Calculated properties

When amorphous Si61Bi39 oxide is calculated with r2SCAN with HSE06's shift (remark: a learned potential made the glass), the calculated optical band gap Eg from the Tauc plot is 4.35 eV and the index of refraction at 633 nm is 1.846. When silicon oxynitride glass (N/(N+O) = 0.2) is calculated with r2SCAN+rVV10 (remark: a learned potential made the glass), the density (d) is 2.509 g cm⁻³, the E is 105 GPa, the ⟨CN_cation⟩ is 3.99, the average bond length d_avg is 1.652 Å and the formation energy per atom is -2.49 eV atom⁻¹. When amorphous Ti77Si23 oxide is calculated with r2SCAN with HSE06's shift (remark: a learned potential made the glass), the calculated optical band gap Eg from the Tauc plot is 4.10 eV and the index of refraction at 633 nm is 2.191. When amorphous zinc silicon oxide (Si/(Zn+Si) = 0.3) is calculated with r2SCAN+rVV10 (remark: a learned potential made the glass), the density (d) is 4.355 g cm⁻³, the E is 81.7 GPa, the ⟨CN_cation⟩ is 4.15, the average bond length d_avg is 1.878 Å and the formation energy per atom is -2.12 eV atom⁻¹. We ran r2SCAN with HSE06's shift on Se0.37Sb0.25Te0.25Ge0.13 glass (remark: a learned potential made the glass) and found that its index of refraction at 1550 nm is 3.501. When Ge0.5Se0.31As0.13Sn0.06 glass is calculated with r2SCAN with HSE06's shift (remark: a learned potential made the glass), the index of refraction at 1550 nm is 4.299. When silicon aluminum boron oxynitride glass (Al/(Si+Al+B) = 0.23, B/(Si+Al+B) = 0.06, N/(N+O) = 0.6) is calculated with r2SCAN+rVV10 (remark: a learned potential made the glass), the density (d) is 2.876 g cm⁻³, the E is 188 GPa, the ⟨CN_cation⟩ is 4.00, the average bond length d_avg is 1.727 Å and the formation energy per atom is -1.80 eV atom⁻¹. We ran r2SCAN with HSE06's shift on Zn0.72Mg0.15Sn0.13O1.13 glass (remark: a learned potential made the glass) and found that its index of refraction at 633 nm is 2.015. When Zn0.78W0.17Si0.05O1.39 glass is calculated with r2SCAN+rVV10 (remark: a learned potential made the glass), the density (d) is 5.815 g cm⁻³, the E is 75.7 GPa, the ⟨CN_cation⟩ is 4.45, the average bond length d_avg is 1.945 Å and the formation energy per atom is -1.86 eV atom⁻¹. When Zn0.67Al0.33O1.16 glass is calculated with r2SCAN+rVV10 (remark: a learned potential made the glass), the density (d) is 4.514 g cm⁻³, the E is 94.7 GPa, the ⟨CN_cation⟩ is 4.11, the average bond length d_avg is 1.907 Å and the formation energy per atom is -2.17 eV atom⁻¹. When W0.5B0.39Ni0.11 glass is calculated with r2SCAN (remark: a learned potential made the glass), the density (d) is 14.74 g cm⁻³, the average number of nearest neighbors per atom is 11.3, the average bond length d_avg is 2.530 Å and the formation energy per atom is 0.000846 eV atom⁻¹. When Ca0.4B0.3Si0.3O1.45 glass is calculated with r2SCAN (remark: a learned potential made the glass), the total dielectric constant (electronic + ionic) is 7.77. When silicon-carbon-hydrogen glass (15 at.% Si, 35 at.% C and 50 at.% H, 1.864 g/cc) is calculated with r2SCAN with HSE06's shift (remark: a learned potential made the glass; this method failed a lab check: refractive index), the index of refraction at 633 nm is 2.011. We ran r2SCAN with HSE06's shift on amorphous H42N27Si20C11 at 2.480 g/cm³ (remark: a learned potential made the glass; this method failed a lab check: refractive index) and found that its index of refraction at 633 nm is 1.985. When amorphous B52Al48 oxide is calculated with r2SCAN with HSE06's shift (remark: a learned potential made the glass), the calculated optical band gap Eg from the Tauc plot is 6.68 eV and the index of refraction at 633 nm is 1.571. When Ta0.6Nb0.23La0.17O2.33 glass is calculated with r2SCAN with HSE06's shift (remark: a learned potential made the glass), the calculated optical band gap Eg from the Tauc plot is 4.50 eV and the index of refraction at 633 nm is 2.085. We ran r2SCAN+rVV10 on Se0.75Te0.2Sb0.05 glass (remark: a learned potential made the glass) and found that its density (d) is 4.717 g cm⁻³, its E is 14.1 GPa, its average number of nearest neighbors per atom is 2.11, its average bond length d_avg is 2.497 Å and its formation energy per atom is 0.0684 eV atom⁻¹. We ran r2SCAN with HSE06's shift on boron-nitrogen-hydrogen glass (46 at.% B, 46 at.% N and 8 at.% H, 2.975 g/cc) (remark: a learned potential made the glass; this method failed a lab check: refractive index) and found that its index of refraction at 633 nm is 2.184. We ran r2SCAN+rVV10 on silicon-carbon-nitrogen-hydrogen glass (17 at.% Si, 19 at.% C, 18 at.% N and 46 at.% H, 2.296 g/cc) (remark: a learned potential made the glass) and found that its E is 148 GPa, its average number of nearest neighbors per atom is 3.66, its average bond length d_avg is 1.731 Å, its formation energy per atom is -0.384 eV atom⁻¹ and its scalar pressure is 8.7 GPa. When silicon oxynitride glass (N/(N+O) = 0.68) is calculated with r2SCAN with HSE06's shift (remark: a learned potential made the glass), the calculated optical band gap Eg from the Tauc plot is 5.02 eV and the index of refraction at 633 nm is 1.860. When silicon-carbon-nitrogen-hydrogen glass (33 at.% Si, 12 at.% C, 5 at.% N and 50 at.% H, 2.086 g/cc) is calculated with r2SCAN+rVV10 (remark: a learned potential made the glass), the E is 85.8 GPa, the average bond length d_avg is 1.971 Å, the formation energy per atom is -0.0286 eV atom⁻¹ and the scalar pressure is 6.3 GPa. We ran r2SCAN on Se0.45Ga0.28Ge0.22Sb0.05 glass (remark: a learned potential made the glass) and found that its total dielectric constant (electronic + ionic) is 18.8. We ran r2SCAN+rVV10 on Hf0.7Zr0.19Nb0.11O2.05 glass (remark: a learned potential made the glass) and found that its density (d) is 8.160 g cm⁻³, its E is 135 GPa, its ⟨CN_cation⟩ is 6.42, its average bond length d_avg is 2.101 Å and its formation energy per atom is -3.61 eV atom⁻¹. We ran r2SCAN+rVV10 on amorphous Al50Si50 oxynitride with 10% N (remark: a learned potential made the glass) and found that its density (d) is 2.752 g cm⁻³, its E is 118 GPa, its ⟨CN_cation⟩ is 4.22, its average bond length d_avg is 1.735 Å and its formation energy per atom is -2.84 eV atom⁻¹.